| crystal | space group | case | theory | result |
|---|---|---|---|---|
| Ba2Pt8As | Cm, no. 8 | neutral Pt vacancy (next to 1 As and 7 Pt), calculated in a cell of 33 atoms | SG4 | density of states within about 0.4 eV of the Fermi energy 0.577 states/eV per atom |
| BaNi3Zn2 | P6/mmm | neutral Ba vacancy, 36-atom cell | vdW-DF3-opt1 | density of states within about 0.4 eV of the Fermi energy 0.577 states/eV per atom |
| L12 Mn3Ge | - | Cd-for-Mn substitution, substitution level 1/24 | DFT (PBEsol) | density of states within about 0.4 eV of the Fermi energy 1.092 states/eV per atom; spin polarisation in the vicinity of the Fermi level 35.53 %; total spin moment m_s of the cell 41.67 μB; largest local magnetic moment (spin contribution) 2.060 μB |
| CrB-type ScSi | Cmcm, no. 63 | Bi-for-Sc substitution, with 7.14% bismuth | DFT (PBEsol) | density of states within about 0.4 eV of the Fermi energy 0.519 states/eV per atom |